{"formula": "CCHCH(O)CC adsorbed on the Ru(10-15) surface", "xc": "optB88-vdW//rev-vdW-DF2", "remark": "the same calculation in rev-vdW-DF2 missed its lab check", "formation energy w.r.t. CH4(g) + H2O(g) + H2(g) [eV]": 5.15}